{"formula": "C12H9MnO3S", "sg": "P21/m", "xc": "r²SCAN+rVV10", "magnetic moment [μB/atom]": 0.00}